Simulation summary

Compound & Symmetry & Case & Functional & net spin moment [μB/atom] \\
\hline
Zr₂MnIr₂RuAl₂ & P4̄m2 & - & r2SCAN meta-GGA & 0.47 \\
CoRh₄ intermetallic & I4/m & on the lattice of IrRh4 & SCAN & 0.75 \\